Simulation summary

[r2SCAN] Zr6PtSb2 (P-62m): λe-ph = 0.41, partial λ of the lowest three phonon branches relative to λ_tot = 29 %, Tc = 0.31 K, anisotropic superconducting transition temperature = 0.36 K, Tc^McMillan = 0.35 K, Allen–Dynes Tc = 0.36 K
[r2SCAN] Th2Tl (I4/mcm): λe-ph = 0.44, partial λ of the lowest three phonon branches relative to λ_tot = 36 %, Tc = 0.25 K, anisotropic superconducting transition temperature = 0.27 K, Tc^McMillan = 0.28 K, Allen–Dynes Tc = 0.28 K
[PBEsol with spin–orbit coupling] LiCaPb (P-6m2): λe-ph = 0.28, partial λ of the lowest three phonon branches relative to λ_tot = 26 %, Tc = 0.00 K, anisotropic superconducting transition temperature = 0.00 K, renormalized Sommerfeld coefficient γ0(1 + λep) = 2.9 mJ/(K² mol of formula units), sum of the spin-up and spin-down DOS at the Fermi energy = 0.32 per eV per atom
[r2SCAN] RuO3 (P6_322): λe-ph = 0.26, partial λ of the lowest three phonon branches relative to λ_tot = 12 %, Tc = 0.00 K, anisotropic superconducting transition temperature = 0.00 K, renormalized Sommerfeld coefficient γ0(1 + λep) = 3.7 mJ/(K² mol of formula units), sum of the spin-up and spin-down DOS at the Fermi energy = 0.31 per eV per atom
[PBEsol with spin–orbit coupling] ullmannite-type NiSbSe: λe-ph = 0.26, partial λ of the lowest three phonon branches relative to λ_tot = 12 %, Tc = 0.00 K, anisotropic superconducting transition temperature = 0.00 K, renormalized Sommerfeld coefficient γ0(1 + λep) = 4.4 mJ/(K² mol of formula units), sum of the spin-up and spin-down DOS at the Fermi energy = 0.49 per eV per atom
[r2SCAN] Y2NiCu3Ga4 (P-4m2): λe-ph = 0.48, partial λ of the lowest three phonon branches relative to λ_tot = 31 %, Tc = 0.65 K, anisotropic superconducting transition temperature = 0.70 K, Tc^McMillan = 0.77 K, Allen–Dynes Tc = 0.79 K
[r2SCAN] Sr2PdPt2 (Immm): λe-ph = 0.33, partial λ of the lowest three phonon branches relative to λ_tot = 34 %, Tc = 0.00 K, anisotropic superconducting transition temperature = 0.10 K, renormalized Sommerfeld coefficient γ0(1 + λep) = 6.3 mJ/(K² mol of formula units), sum of the spin-up and spin-down DOS at the Fermi energy = 0.41 per eV per atom
[PBEsol with spin–orbit coupling] InBi (P4/nmm): λe-ph = 0.24, partial λ of the lowest three phonon branches relative to λ_tot = 46 %, Tc = 0.00 K, anisotropic superconducting transition temperature = 0.00 K, renormalized Sommerfeld coefficient γ0(1 + λep) = 0.87 mJ/(K² mol of formula units), sum of the spin-up and spin-down DOS at the Fermi energy = 0.15 per eV per atom